Compound & Space group & System & Functional & Remark & Result & lab value \\
\hline
K$_4$H$_2$ClBr & P2/m, monoclinic & - & DFT (PBEsol) & - & lowest optical phonon at the zone centre (negative if imaginary) 55.50 cm⁻¹; mean electronic relative permittivity 2.659; long-wavelength refractive index (mean over directions) 1.631 & - \\
TeSe$_2$ & C2, monoclinic & -1.5% biaxial strain in the (010) plane & r2SCAN+D3(BJ) & doubtful: two programs disagree under rev-vdW-DF2 & lattice constant a 7.522 Å; lattice constant b 4.331 Å; lattice constant c 5.251 Å; mean distance to the nearest neighbour 2.483 Å; shortest distance from Se to its first shell of neighbours 2.427 Å; longest distance from Se to its first shell of neighbours 2.594 Å & - \\
VMoSe3Te & P3m1 & - & rVV10 & - & shear modulus (Hill average) 25.34 GPa; Young's modulus (Hill average) 63.83 GPa; elastic constant C11 133.1 GPa; elastic constant C12 37.31 GPa; elastic constant C13 15.27 GPa; elastic constant C33 49.62 GPa & - \\
Mg$_2$Ru$_3$In & Cmmm, orthorhombic & - & r2SCAN meta-GGA & - & lowest optical phonon at the zone centre (negative if imaginary) -115.1 cm⁻¹ & - \\
beryllium oxide (BeO) & P4$_2$/mnm, tetragonal & - & HSE06 hybrid DFT & - & calculated smallest direct gap 9.137 eV & BeO (P63mc): band gap 10.6 eV \\
NiAs-type SnCu & - & - & LAK & - & density of states within about 0.2 eV of the Fermi level 0.311 states/eV per atom; mean Fermi velocity 11.80 10⁵ m/s & - \\
Sc4InAl3N8 & R3m & - & r2SCAN meta-GGA & - & lattice constant a 3.080 Å; lattice constant c 60.55 Å; density 4.884 g/cm³; mean distance to the nearest neighbour 2.161 Å & - \\
SrSb$_3$ & C2/m, monoclinic & - & MACE-MPA-0 (machine-learned potential) & without LO-TO splitting & highest zone-center phonon 147 cm-1 & - \\
ScIn$_2$AlN$_4$ & P2/m, monoclinic & - & TM & - & hole mass (harmonic mean over directions) 0.459 m_e & - \\
pyrite-type cobalt ditelluride & - & - & DFT (PBEsol) & - & formation energy -0.2 eV/atom & CoTe2 (Pnnm): formation enthalpy -19.5 kcal/mol (measured at 603-723 K, corrected to 298 K with estimated heat capacity change, emf cell) \\
In$_4$Al$_2$P$_3$Sb$_3$ & P3m1, trigonal & +1.6% uniaxial strain along [11-20] & mBEEF & - & volume 29 Å³/atom & - \\
molybdenum phosphide (MoP) & P$\bar{6}$m2, hexagonal & - & r2SCAN meta-GGA & - & density of states within about 0.2 eV of the Fermi level 0.376 states/eV per atom; mean Fermi velocity 6.365 10⁵ m/s & - \\
LiGaF4 & Cmmm & - & RPA@r2SCAN & - & formation energy -2.9 eV/atom & - \\
Ga4Al4TeSe7 & P3m1 & +2% uniaxial strain along [11-20] & rVV10 & - & energy relative to the unstrained cell 2.404 meV/atom; uniaxial stress, positive in tension 1.411 GPa & - \\
Ag2CdPbSe2Te2 & Fmm2 & - & r2SCAN meta-GGA & - & formation energy -0.3 eV/atom & - \\
Ag2CdSnS4 & Pm & +3% uniaxial strain along [100] & r2SCAN+rVV10 & - & volume 24 Å³/atom & - \\
LiSnP & R$\bar{3}$m, rhombohedral & - & SevenNet-0 (machine-learned potential) & - & lowest optical phonon at the zone centre (negative if imaginary) 42.40 cm⁻¹ & - \\
Ta$_3$TiV$_2$Cu$_2$ & Pmm2, orthorhombic & - & DFT (PBEsol) & - & volume 15 Å³/atom & - \\
Cu$_3$Ni & Pmm2, orthorhombic & on the lattice of Cu3Al & DFT (PBEsol) & - & resistivity at 300 K 5 μΩ cm & unstrained Cu0.75Ni0.25 (alloy, Fm-3m): resistivity 30.6 μΩ cm (polycrystal, 293 K, annealed, nominal composition) \\
ordered InP$_{0.125}$As$_{0.875}$ & R3m, rhombohedral & - & DFT-LDA & - & calculated band gap 0.0 eV & - \\
Ca$_2$ZnO$_3$ & Immm, orthorhombic & - & SevenNet-l3i5 (machine-learned potential) & - & shear modulus (Hill average) 47.01 GPa; Young's modulus (Hill average) 121.6 GPa; Poisson's ratio (Hill average) 0.293; longitudinal speed of sound in a polycrystal 6.286 km/s; transverse speed of sound in a polycrystal 3.401 km/s; elastic Debye temperature 478.4 K & - \\
AgZn$_2$AlSe$_3$S & Cm, monoclinic & - & DFT (PBEsol) & - & longitudinal speed of sound in a polycrystal 4.471 km/s; transverse speed of sound in a polycrystal 2.223 km/s; elastic Debye temperature 263.8 K & - \\
RbCaSb & P4/nmm, tetragonal & - & optPBE-vdW & - & volume 41 Å³/atom & - \\
Ag$_2$C & Fm$\bar{3}$m, cubic & - & mBEEF & - & volume 15 Å³/atom & - \\
Sc$_6$InN$_7$ & R$\bar{3}$, rhombohedral & - & WC & - & calculated smallest direct gap 1.459 eV & - \\
ordered Ga$_{0.75}$Al$_{0.25}$P & Cm, monoclinic & - & PBE0 & - & calculated smallest direct gap 2.303 eV & - \\
chalcopyrite copper gallium sulfide & I$\bar{4}$2d, tetragonal & +1.5% biaxial strain in the (001) plane & r2SCAN0 & - & calculated smallest direct gap 3.057 eV & unstrained CuGaS2 (chalcopyrite, I-42d): band gap 2.38 eV (298 K) \\
ZrNbAlC & P-3m1 & - & r2SCAN meta-GGA & - & lattice constant a 3.217 Å; lattice constant c 14.22 Å; density 5.813 g/cm³; mean distance to the nearest neighbour 2.403 Å & - \\
BaHgSe$_2$ & Amm2, orthorhombic & +1% uniaxial strain along [100] & r2SCAN meta-GGA & - & lowest optical phonon at the zone centre (negative if imaginary) 24.23 cm⁻¹; mean electronic relative permittivity 6.726; long-wavelength refractive index (mean over directions) 2.593 & - \\
α-MgH2 & P42/mnm & at 4.5 GPa & HSEsol & - & calculated band gap 4.7 eV & - \\
tin dioxide (SnO$_2$) & Pnma, orthorhombic & - & r2SCAN meta-GGA & - & lowest optical phonon at the zone centre (negative if imaginary) 89.26 cm⁻¹ & - \\
TaRu5 & Cmmm & - & HSE06 hybrid DFT & - & elastic Debye temperature 464.4 K & - \\